DFT results

Ru3/Ir(111) (non-reacted adsorption configuration) was studied in RPBE (remark: the same calculation in r2SCAN+rVV10 missed its lab check; its magnetic state differs between methods), where its energy of the heaped or upright form less the flat-lying form equals 1.69 eV.

Within r²SCAN+rVV10, Ru_6 cluster on an h-BN monolayer (non-reacted adsorption configuration) (remark: this method missed its lab check) is found to have an energy of the heaped or upright form less the flat-lying form of -3.46 eV.